| Crystal | Symmetry | Functional | Bulk modulus K [GPa] |
|---|---|---|---|
| Al<sub>7</sub>Zn<sub>5</sub>Os<sub>4</sub>Dy<sub>3</sub> | P6<sub>3</sub>/mmc | r²SCAN | 125 |
| Bi<sub>4</sub>Se<sub>2</sub>S | R-3m | r2SCAN+D4 | 34 |